Calculated properties

LaBrClI in Pm, +2.25% shear strain between [100] and [010]
functional: GGA-PBEsol
remark: without LO-TO splitting
top optical phonon: 211 cm⁻¹